According to vdW-DF3-opt1, HfTaTeSSe2 in Pm, monoclinic (1/1 superlattice) (remark: doubtful: it includes the strain energy of another functional's geometry) has a ΔHf of -1.0 eV atom⁻¹. According to mBEEF, CrRu2ZnGa in P4/mmm, tetragonal (1/1 superlattice) has a total magnetic moment per atom of 0.3 μB per atom. At the DFT-LDA level, Pb4Cd2Se3S3 in Pmmm, orthorhombic (1/1 superlattice) (remark: doubtful: it includes the strain energy of another functional's geometry) shows a ΔHf of -0.6 eV atom⁻¹. According to DFT (r2SCAN), Ti2MoRu4Ag in P4/mmm, tetragonal has a mean density of states in a window of roughly ±0.4 eV centred on EF of 0.618 states/eV per atom. At the DFT (PBEsol) level, In2NbVO8 in Amm2, orthorhombic (1/1 superlattice) shows a harmonic average of the effective mass of holes over crystal directions of 1.637 m₀. At the PET-OMat-S (machine-learned potential) level, YCoFeSiGe in P-4m2, tetragonal (1/1 superlattice) shows a V/N of 15 Å³ per atom. At the DFT (r2SCAN) level, LiCoIrSi in F-43m, cubic (1/1 superlattice) shows a V/N of 11 Å³ per atom. According to PET-OMAD-S+D3(BJ) (machine-learned potential), Hg2Ge2SeS in Pmm2, orthorhombic (1/1 superlattice) has a maximum phonon frequency at Γ (simulation cell) of 263.2 cm⁻¹. At the DFT (PBEsol) level, Cr2Co2SiGe in P-6m2, hexagonal (3/3 superlattice) shows a mean density of states in a window of roughly ±0.4 eV centred on EF of 1.083 states/eV per atom, a spin polarisation near the Fermi level of 24.59 % and a largest atomic spin magnetic moment of 1.723 Bohr magnetons. At the PET-OMat-S (machine-learned potential) level, MnFeW2P4 in P-6m2, hexagonal (2/2 superlattice) shows a Voigt–Reuss–Hill shear modulus of 101.2 GPa, an isotropic Young's modulus in the Voigt–Reuss–Hill (VRH) scheme of 255.4 GPa, a Poisson's ratio (Voigt–Reuss–Hill average) of 0.261, a polycrystalline longitudinal sound velocity of 5.806 km s⁻¹, a speed of sound (shear waves, polycrystal) of 3.301 km s⁻¹ and a θD from elastic constants of 459.3 K. At the HSE06+D3(BJ) level, NbSe2H in R3m, rhombohedral shows an elastic stiffness coefficient c44 of 26.64 GPa, a maximum phonon frequency at Γ (simulation cell) of 1358 cm⁻¹ and a Poisson's ratio (Voigt–Reuss–Hill average) of 0.212. According to DFT-LDA, a sheet of indium suboxide (In2O) (bilayer, one layer rotated by 180°, In over deeper-lying In) has a work function of 4.5 eV. At the DFT (PBEsol) level, KRbCu2C4 in P4/mmm (1 + 1 superlattice) shows a V/N of 23 Å³ per atom. According to DFT (r2SCAN), TiRhCu4 in F-43m, cubic has a unit cell dimension a of 6.693 Å, a mass per unit volume of 8.970 g cm⁻³, a ⟨dNN⟩ of 2.501 Å and a mean bond length at the Cu site for 6-fold coordination of 2.366 Å. According to DFT (r2SCAN), AgGa3AsPSe2 in Pmm2 (3 + 3 superlattice) has a ΔHf of -0.5 eV atom⁻¹. According to rMS-RPBEl, ZrTaC2 in R-3m, rhombohedral (1/1 superlattice) has a V/N of 12 Å³ per atom. At the r²SCAN-L level, WIr2Pt2 in P4/n, tetragonal (2/2 superlattice) shows a mean density of states in a window of roughly ±0.4 eV centred on EF of 0.866 states/eV per atom. At the DFT (r2SCAN) level, Ti2MgZnGa2 in P-3m1, trigonal (2/2 superlattice) shows a θD from elastic constants of 472.1 K. According to DFT-LDA, MgSnSe2 in P4/mmm, tetragonal (1/1 superlattice) has a mean density of states in a window of roughly ±0.4 eV centred on EF of 0.113 states/eV per atom. According to DFT (PBEsol), CaSn2S3 in P-3m1, trigonal has a θD from elastic constants of 320.0 K. At the DFT (PBEsol) level, FeNiZn4CdAg in Pmm2 (2 + 2 superlattice) shows a mean density of states in a window of roughly ±0.4 eV centred on EF of 0.530 states/eV per atom, a spin polarisation near the Fermi level of -26.90 % and a largest atomic spin magnetic moment of 2.359 Bohr magnetons. At the PET-MAD-S 1.6+D3(BJ) (machine-learned potential) level, Zn2Cd2SSeTe2 in C2, monoclinic (1/1 superlattice) shows a ΔHf of -0.7 eV atom⁻¹. At the SCAN+rVV10 level, V4InGaC2 in P-3m1, trigonal (2/2 superlattice) shows a mean density of states in a window of roughly ±0.4 eV centred on EF of 0.606 states/eV per atom. According to rVV10, a sheet of SrH2S2 has a ΔHf of -1.0 eV atom⁻¹. At the hybrid DFT (HSE06) level, a sheet of PbAt2 (bilayer, 180° twist, At on top of At) shows a theoretical min. direct gap of 2.739 eV. At the DFT (r2SCAN) level, Ni3Pt in I4/mmm, tetragonal shows a ΔHf of -0.1 eV atom⁻¹. According to BEEF-vdW, TiNbAl2 in P4/mmm, tetragonal (3/3 superlattice) (remark: doubtful: the k-mesh, or the interpolation on it, may be too coarse) has a mean density of states in a window of roughly ±0.4 eV centred on EF of 0.669 states/eV per atom. According to DFT (r2SCAN), CoCu3 in I4/mmm has a total magnetic moment per atom of 0.5 μB per atom. At the DFT (r2SCAN) level, Sc6HfZr in P-1 (2 + 2 superlattice) shows a theoretical energy gap of 0.0 eV. According to DFT (r2SCAN), Ir2Co3Ni3 in Pmm2, orthorhombic (1/1 superlattice) has a mean bond length at the Ni site for 12-fold coordination of 2.556 Å. According to BLYP, NbNiPt in Pmmn (2 + 2 superlattice) has a mean density of states in a window of roughly ±0.4 eV centred on EF of 0.762 states/eV per atom. According to hybrid DFT (HSE06), CdHgMg4S2Te3Se in Cm, monoclinic (1/1 superlattice) has a mass per unit volume of 4.437 g cm⁻³, a ⟨dNN⟩ of 2.590 Å, a unit cell dimension a of 22.61 Å, a b lattice parameter of 4.362 Å, a unit cell dimension c of 7.532 Å and a conventional unit cell angle β of 109.4 °.